Calculated properties

Q: What does DFT (r2SCAN) give for Y₃Zn₂Al₉ in No. 71 (remark: metallic, and in good metals electrons carry most of the heat)?
A: The Pugh ratio (K/G) is 1.59, the longitudinal wave velocity is 6.13 km/s, the sound velocity vT (shear mode) is 3.58 km/s, the vm is 3.97 km/s, the T_Debye is 444 K and the amorphous limit of the lattice thermal conductivity is 1.0 W/(m·K).

Q: What does r²SCAN+rVV10 give for Pd₂Te₃ in No. 164 (remark: metallic, and in good metals electrons carry most of the heat)?
A: The Pugh ratio (K/G) is 2.71, the longitudinal wave velocity is 3.66 km/s, the sound velocity vT (shear mode) is 1.82 km/s, the vm is 2.04 km/s, the T_Debye is 213 K and the amorphous limit of the lattice thermal conductivity is 0.50 W/(m·K).